r2SCAN+U+rVV10 predicts that CrVTeBr3 in Pmc21, #26 has a formation energy of -0.81 eV/atom. r2SCAN+rVV10 gives NaNi2CoO6 in C2/m a formation energy of -1.25 eV/atom. r2SCAN gives AcSbO in P4/nmm, #129 (no spin) a formation energy of -2.12 eV/atom. r2SCAN gives BeSiN2 in Pca21 a formation energy of -1.40 eV/atom. HSE06 gives Li2CrO3 in Immm, #71 a formation energy of -2.03 eV/atom. PBE gives NbB in Pnma a formation energy of -0.79 eV/atom. r2SCAN gives K2Pd3Se4 in Fmmm, #69 a formation energy of -0.81 eV/atom. r2SCAN+rVV10 gives Ba2GaF7 in C2/m, #12 a formation energy of -3.74 eV/atom.